Computed values

Within DFT (r2SCAN), Mg4RhPdGe2 (P-6m2, hexagonal) is found to have a mean Bader basin volume (Mg) of 6.7 Å³, a mean Bader basin volume (Rh) of 34.2 Å³, a mean Bader basin volume (Pd) of 31.5 Å³ and a mean Bader basin volume (Ge) of 23.9 Å³. Gd2AsCl2 (P-3m1, trigonal) was studied in r2SCAN+rVV10, where its mean Bader basin volume (Gd) equals 18.0 Å³, its mean Bader basin volume (As) equals 31.1 Å³ and its mean Bader basin volume (Cl) equals 31.6 Å³. Within DFT (r2SCAN), CaNi4Sn (F-43m, cubic) is found to have a mean Bader basin volume (Ca) of 11.3 Å³, a mean Bader basin volume (Ni) of 13.5 Å³ and a mean Bader basin volume (Sn) of 19.6 Å³. strontium hypophosphite (C2/c, monoclinic) was studied in r2SCAN+rVV10, where its mean Bader basin volume (Sr) equals 16.6 Å³, its mean Bader basin volume (H) equals 9.9 Å³, its mean Bader basin volume (P) equals 4.6 Å³ and its mean Bader basin volume (O) equals 16.4 Å³. C22H24Cd2N6O14 (P-1) was studied in r2SCAN+rVV10, where its mean Bader basin volume (N) equals 12.6 Å³, its mean Bader basin volume (H) equals 4.1 Å³, its mean Bader basin volume (Cd) equals 14.7 Å³, its mean Bader basin volume (C) equals 8.5 Å³ and its mean Bader basin volume (O) equals 16.6 Å³. Ti2NbPt9 (P4/mmm) was studied in DFT (r2SCAN), where its mean Bader basin volume (Ti) equals 8.9 Å³, its mean Bader basin volume (Nb) equals 11.6 Å³ and its mean Bader basin volume (Pt) equals 17.1 Å³. Within r2SCAN+rVV10, Ba5Sb2O2 (C2/m, monoclinic) is found to have a mean Bader basin volume (Ba) of 29.6 Å³, a mean Bader basin volume (Sb) of 59.1 Å³ and a mean Bader basin volume (O) of 17.7 Å³. Ba2SrMgIn2 (Pmc21, orthorhombic) was studied in DFT (r2SCAN), where its mean Bader basin volume (Ba) equals 35.6 Å³, its mean Bader basin volume (Sr) equals 23.8 Å³, its mean Bader basin volume (Mg) equals 14.9 Å³ and its mean Bader basin volume (In) equals 58.1 Å³. KNd(SO4)2·H2O (P21/c, monoclinic) was studied in DFT (r2SCAN), where its mean Bader basin volume (K) equals 20.2 Å³, its mean Bader basin volume (Nd) equals 15.8 Å³, its mean Bader basin volume (H) equals 2.1 Å³, its mean Bader basin volume (S) equals 3.5 Å³ and its mean Bader basin volume (O) equals 15.8 Å³. Er2Mg3Ru (P4/mmm) was studied in DFT (r2SCAN), where its mean Bader basin volume (Er) equals 18.8 Å³, its mean Bader basin volume (Mg) equals 24.5 Å³ and its mean Bader basin volume (Ru) equals 27.1 Å³. Within DFT (r2SCAN), Co2RuGa3 (P4/mmm) is found to have a mean Bader basin volume (Co) of 12.2 Å³, a mean Bader basin volume (Ru) of 15.8 Å³ and a mean Bader basin volume (Ga) of 11.3 Å³. SrCa2F6 (I4/mmm, tetragonal) was studied in DFT (r2SCAN), where its mean Bader basin volume (Sr) equals 15.8 Å³, its mean Bader basin volume (Ca) equals 11.6 Å³ and its mean Bader basin volume (F) equals 14.9 Å³. Within DFT (r2SCAN), Sc3Ir2Sn3 (P-62m, hexagonal) is found to have a mean Bader basin volume (Sc) of 10.6 Å³, a mean Bader basin volume (Ir) of 25.1 Å³ and a mean Bader basin volume (Sn) of 25.4 Å³. Within r2SCAN+U, Zn3Ni2Mn4O12 (C2/c, monoclinic) is found to have a mean Bader basin volume (Zn) of 10.7 Å³, a mean Bader basin volume (Ni) of 8.6 Å³, a mean Bader basin volume (Mn) of 7.2 Å³ and a mean Bader basin volume (O) of 11.6 Å³. Within DFT (r2SCAN), Ba2YPd4Sn3 (P-4m2, tetragonal) is found to have a mean Bader basin volume (Ba) of 26.9 Å³, a mean Bader basin volume (Y) of 17.7 Å³, a mean Bader basin volume (Pd) of 25.6 Å³ and a mean Bader basin volume (Sn) of 25.9 Å³. Within DFT (r2SCAN), Rb2VOF5 (I4mm, tetragonal) is found to have a mean Bader basin volume (Rb) of 25.1 Å³, a mean Bader basin volume (V) of 5.9 Å³, a mean Bader basin volume (O) of 16.5 Å³ and a mean Bader basin volume (F) of 15.8 Å³. Within DFT (r2SCAN), Y3Ag4Zn2 (Amm2, orthorhombic) is found to have a mean Bader basin volume (Y) of 16.5 Å³, a mean Bader basin volume (Ag) of 25.2 Å³ and a mean Bader basin volume (Zn) of 20.1 Å³. Within DFT (r2SCAN), CaPdZn11 (C2/m, monoclinic) is found to have a mean Bader basin volume (Ca) of 13.6 Å³, a mean Bader basin volume (Pd) of 18.9 Å³ and a mean Bader basin volume (Zn) of 15.3 Å³. Within r2SCAN+rVV10, La3BiPO (P21/m, monoclinic) is found to have a mean Bader basin volume (La) of 25.5 Å³, a mean Bader basin volume (Bi) of 52.5 Å³, a mean Bader basin volume (P) of 34.9 Å³ and a mean Bader basin volume (O) of 14.1 Å³. Y12Ni6In (Im-3) was studied in DFT (r2SCAN), where its mean Bader basin volume (Y) equals 20.2 Å³, its mean Bader basin volume (Ni) equals 26.1 Å³ and its mean Bader basin volume (In) equals 47.6 Å³. Cs3La2ScSe6 (C2/m, monoclinic) was studied in r2SCAN+rVV10, where its mean Bader basin volume (Cs) equals 37.9 Å³, its mean Bader basin volume (La) equals 22.4 Å³, its mean Bader basin volume (Sc) equals 11.5 Å³ and its mean Bader basin volume (Se) equals 38.4 Å³. Within DFT (r2SCAN), CaAu2In (P63/mmc, hexagonal) is found to have a mean Bader basin volume (Ca) of 13.4 Å³, a mean Bader basin volume (Au) of 26.7 Å³ and a mean Bader basin volume (In) of 22.1 Å³. Within r2SCAN+rVV10, K3ZrS3 (C2/m, monoclinic) is found to have a mean Bader basin volume (K) of 23.0 Å³, a mean Bader basin volume (Zr) of 18.5 Å³ and a mean Bader basin volume (S) of 41.1 Å³. LaTa2N4 (Cmcm, orthorhombic) was studied in DFT (r2SCAN), where its mean Bader basin volume (La) equals 16.7 Å³, its mean Bader basin volume (Ta) equals 10.3 Å³ and its mean Bader basin volume (N) equals 12.4 Å³.